Simulation summary

Formula  Space group  Theory  Remark  Density of states within about 0.4 eV of the Fermi level [states/eV per atom]
Mo3VS6Se2  Pm  GFN1-xTB (tight binding)  doubtful: it relaxed to a cell whose proportions differ from the given one's by over 8%  0.508